Formula  Space group  System  observed  Method  Remark  Result
half-Heusler NiErSb  F-43m, no. 216  -  -  HSE  -  density of states within about 0.4 eV of the Fermi energy 0.032 states/eV per atom; spin polarization near the Fermi level 4.98 %; largest local magnetic moment (spin contribution) 3.016 μ_B
TiTaMn4  F-43m  Mg substituting for Mn, 1 in 16  -  GGA-PBEsol  -  density of states within about 0.4 eV of the Fermi energy 1.277 states/eV per atom; spin polarization near the Fermi level 8.93 %; total magnetic moment per cell 5.078 μ_B; largest local magnetic moment (spin contribution) 0.485 μ_B
Ti5Nb3CN7  Cm  W substituting for Ti (site 3 of 4), 1 in 10  -  r²SCAN  -  lattice parameter a 6.091 Å; unit-cell edge length b 8.660 Å; c-axis lattice parameter 6.124 Å; ⟨d⟩ from the doped site to its 6 NNs 2.180 Å; relative change in volume per atom 0.415 %
ScCr2Te4  C2/m  -  -  TM  doubtful: it includes the strain energy of another functional's geometry  formation energy from the elements -0.55 eV per atom
ZnCdMg2O4  Cm, no. 8  -  -  GGA-PBEsol  doubtful  hole eff. mass (directional harmonic avg.) 0.751 m_0
Sn4AuRb3 (001)  Pmmn, no. 59  13.1 Å thick film  -  r²SCAN  -  surface energy σ 0.44 J/m^2
WMo7  R-3m  neutral W vacancy, 32-atom cell, Mo-rich  -  BEEF-vdW  doubtful: it includes the strain energy of another functional's geometry  ΔE_f 2.84 eV
Ag5Cu3  Cm  -  -  DFT-LDA  -  density of states within about 0.4 eV of the Fermi energy 0.287 states/eV per atom
CoCaOS  Cmc21, no. 36  -  -  r²SCAN  -  calculated largest energy gap near the Fermi level 1.244 eV; calculated energy gap between occupied and unoccupied states 1.244 eV
AlPdRhZr (100)  I-4m2, no. 119  8.3 Å thick film  -  SCAN+rVV10  -  density of states within about 0.2 eV of the Fermi energy 0.584 states/eV per atom
Fe5Sc  P6/mmm, no. 191  -  -  r²SCAN  -  net spin moment 1.94 μB per atom
Hg3Cd2S3Se2 (010)  Imm2, no. 44  8.5 Å thick film  -  DFT-LDA  doubtful: it includes the strain energy of another functional's geometry  surface energy σ 0.37 J/m^2
Bi4BaO6Cl2  I4/mmm, no. 139  -  -  PBEsol+D3(BJ)  -  density of states within about 0.4 eV of the Fermi energy 0.161 states/eV per atom
Y3PSb2  Fmmm, no. 69  -  -  r²SCAN  -  density of states within about 0.4 eV of the Fermi energy 0.103 states/eV per atom; G_Hill 45.26 GPa; Young's modulus E in the Hill approximation 111.6 GPa; Voigt-Reuss-Hill Poisson ratio ν_VRH 0.233; polycrystalline P-wave velocity 4.891 km s⁻¹; transverse acoustic velocity v_T in polycrystalline form 2.887 km s⁻¹
MgHg4O5  I4/m  -  -  r²SCAN  -  calculated density 10.91 g/cm^3; mean nearest-neighbour distance 2.197 Å; lattice parameter a 7.792 Å; c-axis lattice parameter 4.545 Å; average nearest-neighbor distance around Hg (CN = 6) 2.487 Å
Ni2Pt2Co  I4mm, no. 107  neutral Pt-site vacancy (V_Pt) (next to 4 Co, 4 Ni and 4 Pt), 25-atom simulation cell, with respect to the elemental phases  -  MACE-MPA-0 (machine-learned potential)  -  ΔE_f 1.76 eV
Ti2AgAl3  R-3m  neutral He interstitial, 24-atom cell, from the pure elements  -  GGA-PBEsol  -  ΔE_f 2.41 eV
cubic titanium trialuminide  -  Mg substituting for Ti (Mg_Ti), 1-in-8 replacement  -  PET-OMat-S (machine-learned potential)  -  substitutional energy 1.53 eV
Cu2SiS3  Cmc21, no. 36  Bi substituting for Si (Bi_Si), 1-in-6 replacement  -  HSE  doubtful: it includes the strain energy of another functional's geometry  substitutional energy 2.84 eV
β1-trinickel silicide (311)  -  5.2 Å thick film  -  HSE  -  density of states within about 0.2 eV of the Fermi energy 0.328 states/eV per atom
chalcopyrite copper gallium selenide  -  -  band gap = 1.69 eV (single crystal, listed with 7.7 K photoluminescence data)  DD-RSH-CAM  -  calculated largest energy gap near the Fermi level 1.755 eV; calculated energy gap between occupied and unoccupied states 1.755 eV
magnesium methanide  P-3m1, no. 164  -  -  rev-vdW-DF2  doubtful: it includes the strain energy of another functional's geometry  formation energy from the elements 0.49 eV per atom
ZnCd3S3Te (11-20)  P3m1, no. 156  8.3 Å thick film  -  HISS  -  calculated energy band gap 2.72 eV
Sc2TeSe  R-3m, no. 166  neutral Te self-interstitial (Te_i), 28-atom host supercell  -  r2SCAN+rVV10  -  density of states within about 0.4 eV of the Fermi energy 0.576 states/eV per atom
Ga2Ni2ScLa (11-20)  P-3m1, no. 164  8.5 Å thick film  -  GGA-PBEsol  -  surface energy σ 1.55 J/m^2
SnInI3 (110)  C2/m, no. 12  17.2 Å thick film  -  HSE  -  calculated energy band gap 2.31 eV
Al4CoIr2 (0001)  R-3m, no. 166  13.3 Å thick film  -  HISS+SOC  -  density of states within about 0.2 eV of the Fermi energy 0.407 states/eV per atom
Ga9AgY2  P4/mmm, no. 123  neutral Y-site vacancy (V_Y), 24-atom simulation cell, with respect to the elemental phases  -  r²SCAN  -  ΔE_f 2.81 eV
Sc4AsSb3  Cmmm, no. 65  Se substituting for Sb (Se_Sb) (site 2 of 2), 1-in-12 replacement  -  SG4  doubtful: it includes the strain energy of another functional's geometry  substitutional energy -1.67 eV
TiPSe  -  (001) thin film, film thickness ~12 Å, plane indexed on the ordered lattice  -  HSE  -  E_vac − E_F 5.11 eV
Ga3Al2P3Sb2  Imm2  (100) surface, 6.1 Å film  -  HISS  -  calculated energy band gap 1.06 eV
In3P2As  C2, no. 5  -  -  r²SCAN  -  electron band mass 0.05 m_0